* amorphous SiO2 with 4.1 OH per 100 Å² of surface, Mo(CO)6 adsorbed on a full inhibitor layer of methanesulfonic acid (bound by MeSO3H + OH* → CH3SO3* + H2O; 3.4 per nm²), 1.45 nm² cell: HSE06-D3(BJ)//r²SCAN+rVV10 (remark: not checked against measurements; one patch of a glass that a learned potential made; the slab has a lower form) adsorption energy for molecular (undissociated) adsorption, negative if favourable -0.67 eV
* bare TiN(100) slab, ethanol adsorbed, 1.16 nm² cell: r²SCAN+rVV10 (remark: not checked against measurements) adsorption energy for molecular (undissociated) adsorption, negative if favourable -0.90 eV
* bare ruthenium(0001), tricarbonyl(trimethylenemethane)ruthenium adsorbed on a full inhibitor layer of hexanethiol (bound by HexSH → C6H13S* + ½ H2; 5.7 per nm²), less one molecule per cell,, 1.57 nm² cell: optB88-vdW//r²SCAN+rVV10 (remark: not checked against measurements) adsorption energy for molecular (undissociated) adsorption, negative if favourable -0.79 eV
* bare tungsten(110), (cyclopentadienyl)tris(dimethylamido)hafnium adsorbed on a full inhibitor layer of diethyl sulfide (bound by Et2S → C2H5S* + C2H5*; 2.7 per nm²), 1.48 nm² cell: r²SCAN+rVV10 (remark: not checked against measurements) adsorption energy for molecular (undissociated) adsorption, negative if favourable -0.78 eV
* a-Si3N4 with 4.3 NH2/nm² and 4.3 NH/nm², Mo(CO)6 adsorbed on a full inhibitor layer of acetic acid (bound by AcOH + NH2* → C2H3O2* + NH3; 4.3 per nm²), less one molecule per cell,, 1.16 nm² cell: rev-vdW-DF2//r²SCAN+rVV10 (remark: not checked against measurements; one patch of a glass that a learned potential made; the slab has a lower form) adsorption energy for molecular (undissociated) adsorption, negative if favourable -0.46 eV
* amorphous Al2O3 with 7.2 OH per nm², thiophene adsorbed, 1.11 nm² cell: ωB97M-V//r²SCAN+rVV10 (remark: not checked against measurements; includes a surface proton's move; one patch of a glass that a learned potential made; the slab has a lower form) adsorption energy for molecular (undissociated) adsorption, negative if favourable -0.77 eV